First-principles data

compound; case; functional; length of the new O-Hf bond in the product [Å]; length of the new H-O bond in the product [Å]
clean monoclinic HfO₂(1̄11) surface; ligand transfer O* + Hacac → O-H* + acac*, which hands acac to a top Hf atom (originally bonded to 6 O), cell area 1.31 nm²; r2SCAN+rVV10; 2.17; 0.96